Crystal  Symmetry  System  Method  Remark  Midgap formation energy [eV]
Al₃GaSb₄  P4̄3m, no. 215  Si atom occupying a Ga lattice site (SiGa), at the chemical potential limit most favorable to the defect  r2SCAN+rVV10 with HSE06 band edges  -  0.69
La₂MgNiO₆  R3̄, no. 148  N atom occupying an O lattice site (NO), at the chemical potential limit most favorable to the defect  r2SCAN with HSE06 band edges  -  4.45
cadmium tetraphosphide (CdP₄)  P2₁/c, no. 14  Cd vacancy (VCd), at the chemical potential limit most favorable to the defect  r2SCAN with HSE06 band edges  further charges may be stable  0.52
Mg6SeS5  C2/m  N on Se's site, in the growth that favours it most  r2SCAN with HSE06 band edges  further charges may be stable  1.09
BaY2Si2O7F2  P-1  F vacancy, site 2i at 0.35 0.48 0.07, in the growth that favours it most  r2SCAN with HSE06 band edges  further charges may be stable  -0.32
Cd₂HgMgSe₄  I4̄2m, no. 121  Se vacancy (VSe), at the chemical potential limit most favorable to the defect  r2SCAN+rVV10 with HSE06 band edges  further charges may be stable  1.88
anticotunnite lithia  -  Na atom occupying a Li lattice site (NaLi), Wyckoff 4c, x = 0.01, y = 0.25, z = 0.16, in the chemical potential limit that most favors the defect  r2SCAN with HSE06 band edges  -  0.44
O₅PdSe₂  C2/c, no. 15  O vacancy (VO), 8f site at (0.13, 0.23, 0.13), in equilibrium with the host's decomposition products  r2SCAN+rVV10 with HSE06 band edges  further charges may be stable  0.65
PZT 25/75 (Pb₄ZrTi₃O₁₂)  I4mm, no. 107  F atom occupying an O lattice site (FO), 2a site, fractional coordinates 0, 0, 0.06, growth limit where the defect forms most readily  r2SCAN with HSE06 band edges  further charges may be stable  -0.03
DyBi2O4I  #123  iron substitutional on dysprosium, at the defect's most favorable μ limit  r2SCAN with HSE06 band edges  -  1.84
galena (lead sulphide)  -  S vacancy (VS), at the chemical potential limit most favorable to the defect  r2SCAN+rVV10 with HSE06 band edges  further charges may be stable  0.73
AsRhSb  P2₁/c, no. 14  Se atom occupying an As lattice site (SeAs), at the chemical potential limit most favorable to the defect  r2SCAN with HSE06 band edges  further charges may be stable  0.23